Calculated properties

According to PBE, Ir$_{7}$Os$_{4}$Ta$_{5}$ in P$\bar{4}$2m has a formation energy from the elements of -0.5 eV/atom.